Compound & Symmetry & Functional & Energy of mixing ΔE$_{mix}$ (reference states: Sr$_{2}$TaNO$_{3}$ and Sr$_{2}$SbNO$_{3}$, both in space group Cmcm) [meV per atom] \\
\hline
Sr4TaSbN2O6 & Amm2 & PBEsol & -26.70 \\